Calculated properties

formula; symmetry; theory; calculated band gap [eV]
FrIF6; R-3; HSE06; 5.28